Simulation summary

Formula & Symmetry & System & Theory & E_vac − E_CBM [eV] \\
\hline
calcium orthosilicate (Ca2SiO4) & C2/c & (001) face, 8.9 Å thick & DFT (PBEsol) & 2.50 \\